r2SCAN meta-GGA run on IrSnTe4 (space group C2/m), (010) surface, 6.1 Å film finished: density of electronic states g(E) within roughly 0.2 eV on either side of the Fermi level = 0.508 states/eV per atom
MACE-MPA-0 (machine-learned potential) run on Ca2LaYGa4Si3Ge (space group Cm) finished: cell volume per atom = 22.0 Å3/atom
GGA-PBEsol run on Ir4Rh4Zn4Al3In (space group P-42m) finished: Voigt–Reuss–Hill shear modulus = 105.4 GPa, Hill-averaged Young's modulus = 272.3 GPa, highest Γ-point phonon frequency of the simulation cell = 352.4 cm⁻¹, enthalpy of mixing ΔH_mix from the P-43m end members IrRhZnAl and IrRhZnIn = 16.39 meV atom⁻¹, Poisson's ratio from the Hill-averaged bulk and shear moduli = 0.292, v_L (polycrystal) = 5.368 km s⁻¹
HISS run on Pt4Al5In (space group Cm) (remark: doubtful: it includes the strain energy of another functional's geometry) finished: enthalpy of mixing ΔH_mix from the P-3m1 end members Pt2In3 and Pt2Al3 = 24.95 meV atom⁻¹